Computed values

DFT (r2SCAN) run on Ti3Si5Sb (Pmmn) finished: G = 113 GPa, Young's modulus of elasticity = 263 GPa
DFT (r2SCAN) run on scheelite-type AgReO4 finished: G = 13 GPa, Young's modulus of elasticity = 36 GPa
DFT (r2SCAN) run on Ta5HgBi2 (P4/mmm) finished: G = 25 GPa, Young's modulus of elasticity = 66 GPa
DFT (r2SCAN) run on cubic BaNbO3 finished: G = 99 GPa, Young's modulus of elasticity = 253 GPa
DFT (r2SCAN) run on Ti3MnSb2 (P4/nmm) finished: G = 38 GPa, Young's modulus of elasticity = 100 GPa
r2SCAN+rVV10 run on Tl2S (P63/mmc) finished: G = 9 GPa, Young's modulus of elasticity = 25 GPa
r2SCAN+rVV10 run on CsPt4Cd2In5 (P4/nmm) finished: G = 22 GPa, Young's modulus of elasticity = 59 GPa
DFT (r2SCAN) run on YNi6Si6 (P4/nbm) finished: G = 48 GPa, Young's modulus of elasticity = 131 GPa